According to r2SCAN+rVV10 with independent particles and HSE06's gap, at long wavelengths, orthorhombic antiperovskite Ca₃GeO (Pnma, orthorhombic) (gap: HSE06, wavelength: 589, thickness: 500) has a static refractive index in the independent-particle approximation of 3.51 and a Δn(ω→0) in the IPA of 0.019.
According to r2SCAN+U, neodymium orthoferrite perovskite has a compression modulus of 184 GPa.